* one P atom on free-standing monolayer 1H-WSe₂ with a double Se vacancy spanning both faces at minimum separation, at the TS for diffusion through the layer: r²SCAN+rVV10 (remark: bonds of the sheet break open) M_tot (spin) 1 Bohr magnetons